Simulation summary

r²SCAN+U gives SrBi₃Fe₃TiO₁₂ [P1, no. 1] a total magnetic moment per atom of 0.2 Bohr magnetons per atom.
r2SCAN gives HfV₄₇N₂₄ [Cm, no. 8] a total magnetic moment per atom of 0.0 Bohr magnetons per atom.
r2SCAN predicts that BeHf₆N₄ [R3̄m, no. 166] has a total magnetic moment per atom of 0.0 Bohr magnetons per atom.
r2SCAN predicts that TiTaC [P3m1, no. 156] (remark: the magnetic order is undecided) has a total magnetic moment per atom of 0.2 Bohr magnetons per atom.